Computed values

Within DFT-PBEsol, B diffusion along the coincidence interface of Ir(111) with Si-terminated 3C-SiC(111) (matched at 4:3 surface cells, rotated by 30°, SiC strained by 1.9% and 1.9%) (remark: the same calculation in r2SCAN missed its lab check; an idealized interface) is found to have a migration activation energy Em of the B interstitial along [-101] of 2.47 eV and a migration activation energy Em of the B interstitial along [1-21] of 2.47 eV.

Within DFT-PBEsol, B grain-boundary diffusion in bcc Mo, Σ9 (114)/[1-10] symmetric tilt boundary (remark: the same calculation in r2SCAN missed its lab check) is found to have a migration activation energy Em of the B interstitial along [1-10] of 1.93 eV and a migration activation energy Em of the B interstitial along [22-1] of 3.62 eV.